r2SCAN meta-GGA predicts that Nb2ZnC in P63/mmc has a Nb 4d partial density of states at the Fermi level per eV per Nb atom of 0.52, a Zn 3d partial density of states at the Fermi level per eV per Zn atom of 0.009 and a C 2p partial density of states at the Fermi level per eV per C atom of 0.031.
r2SCAN meta-GGA predicts that Y4Ni4In in C2/m has an Y 4d partial density of states at the Fermi level per eV per Y atom of 0.75, a Ni 3d partial density of states at the Fermi level per eV per Ni atom of 0.50, an In 5s partial density of states at the Fermi level per eV per In atom of 0.028 and an In 5p partial density of states at the Fermi level per eV per In atom of 0.72.
r2SCAN+U gives BiMnO4 in I41md a Mn 3d partial density of states at the Fermi level per eV per Mn atom of 0.19, a Bi 6s partial density of states at the Fermi level per eV per Bi atom of 0.082, a Bi 6p partial density of states at the Fermi level per eV per Bi atom of 0.013 and an O 2p partial density of states at the Fermi level per eV per O atom of 0.085.
r2SCAN meta-GGA gives Mg4ZnIn3 in P4/mmm a Zn 3d partial density of states at the Fermi level per eV per Zn atom of 0.005, an In 5s partial density of states at the Fermi level per eV per In atom of 0.092 and an In 5p partial density of states at the Fermi level per eV per In atom of 0.40.
r2SCAN meta-GGA gives Cu8AuAl2 in C2/m a Cu 3d partial density of states at the Fermi level per eV per Cu atom of 0.096, an Au 5d partial density of states at the Fermi level per eV per Au atom of 0.099 and an Al 3p partial density of states at the Fermi level per eV per Al atom of 0.40.
r2SCAN meta-GGA predicts that Sc3AgAl3Sn2 in P-62m has a Sc 3d partial density of states at the Fermi level per eV per Sc atom of 0.83, an Ag 4d partial density of states at the Fermi level per eV per Ag atom of 0.099, an Al 3p partial density of states at the Fermi level per eV per Al atom of 0.20, a Sn 5s partial density of states at the Fermi level per eV per Sn atom of 0.020 and a Sn 5p partial density of states at the Fermi level per eV per Sn atom of 0.22.
r2SCAN meta-GGA gives Ce5Cu19P12 in P31m a Ce 5d partial density of states at the Fermi level per eV per Ce atom of 0.22, a Ce 4f partial density of states at the Fermi level per eV per Ce atom of 2.31, a Cu 3d partial density of states at the Fermi level per eV per Cu atom of 0.079 and a P 3p partial density of states at the Fermi level per eV per P atom of 0.20.
r2SCAN meta-GGA predicts that LaCoZn2Ga in P4/mmm has a La 5d partial density of states at the Fermi level per eV per La atom of 0.63, a La 4f partial density of states at the Fermi level per eV per La atom of 0.050, a Co 3d partial density of states at the Fermi level per eV per Co atom of 0.51, a Zn 3d partial density of states at the Fermi level per eV per Zn atom of 0.009, a Ga 4s partial density of states at the Fermi level per eV per Ga atom of 0.004 and a Ga 4p partial density of states at the Fermi level per eV per Ga atom of 0.20.
r2SCAN meta-GGA predicts that Sr3BO5 in I4/mcm has a Sr 4d partial density of states at the Fermi level per eV per Sr atom of 0.047, a B 2p partial density of states at the Fermi level per eV per B atom of 0.002 and an O 2p partial density of states at the Fermi level per eV per O atom of 0.74.
r2SCAN+rVV10 predicts that Ag3Te2S in Cmcm has an Ag 4d partial density of states at the Fermi level per eV per Ag atom of 0.11, a Te 5s partial density of states at the Fermi level per eV per Te atom of 0.006, a Te 5p partial density of states at the Fermi level per eV per Te atom of 0.48 and a S 3p partial density of states at the Fermi level per eV per S atom of 0.32.
r2SCAN meta-GGA gives Ba3Pd2In3 in Cmcm a Ba 5d partial density of states at the Fermi level per eV per Ba atom of 0.60, a Pd 4d partial density of states at the Fermi level per eV per Pd atom of 0.21, an In 5s partial density of states at the Fermi level per eV per In atom of 0.047 and an In 5p partial density of states at the Fermi level per eV per In atom of 0.86.
r2SCAN meta-GGA gives BaRhAuP in P4/nmm a Ba 5d partial density of states at the Fermi level per eV per Ba atom of 0.54, a Rh 4d partial density of states at the Fermi level per eV per Rh atom of 0.60, an Au 5d partial density of states at the Fermi level per eV per Au atom of 0.049 and a P 3p partial density of states at the Fermi level per eV per P atom of 0.36.